Calculated properties

SiHOH(ads) → SiOH(ads) + H(ads) on the Mo(321) surface by harmonic transition-state theory on r2SCAN+rVV10//rev-vdW-DF2 (remark: the same calculation in rev-vdW-DF2 missed its lab check on barriers) -> log10 k_fwd (s⁻¹) at 200 °C 13.0, log10 k_fwd (s⁻¹) at 300 °C 13.1, log10 k_fwd (s⁻¹) at 400 °C 13.1, log10(k_rev/s⁻¹) at 300 °C, per site at unit coverages 8.6
CH₃C* + O* → CH₂C* + OH* step on the (111) surface of Rh by harmonic transition-state theory on RPBE//rev-vdW-DF2 -> log10 of the site-normalized forward rate constant in s⁻¹ at unit coverages, 200 °C -2.6, log10 of the site-normalized forward rate constant in s⁻¹ at unit coverages, 300 °C 0.1, log10 of the site-normalized forward rate constant in s⁻¹ at unit coverages, 400 °C 2.0, log10(k_rev/s⁻¹) at 300 °C, per site at unit coverages 6.3
CH₃CH₂CH₂CH(ads) → CH₃CH₂CH₂C(ads) + H(ads) on the Ru(101̄5) surface by harmonic transition-state theory on r2SCAN+rVV10//rev-vdW-DF2 (remark: the same calculation in rev-vdW-DF2 missed its lab check on barriers) -> log10 k_fwd (s⁻¹) at 200 °C 12.7, log10 k_fwd (s⁻¹) at 300 °C 12.8, log10 k_fwd (s⁻¹) at 400 °C 12.9, log10(k_rev/s⁻¹) at 300 °C, per site at unit coverages 4.7
Ir(CH₂CHCH₂)₃(ads) → Ir(CH₂CHCH₂)₂(CH₂CCH₂)(ads) + H(ads) on the Ir(111) surface by harmonic transition-state theory on optB88-vdW//rev-vdW-DF2 (remark: the same calculation in rev-vdW-DF2 missed its lab check on barriers) -> log10 k_fwd (s⁻¹) at 200 °C 10.2, log10 k_fwd (s⁻¹) at 300 °C 10.8, log10 k_fwd (s⁻¹) at 400 °C 11.2, log10(k_rev/s⁻¹) at 300 °C, per site at unit coverages -13.1, base-10 logarithm of the reactive sticking coefficient at 300 °C 0.0